Computed values

- titanium molybdenum silicide Ti₂Mo₃Si₄ (P2₁/c), (100) surface plane, 12.3 Å thick film: HSE06 density of states within about 0.2 eV of the Fermi level 0.488 states/eV per atom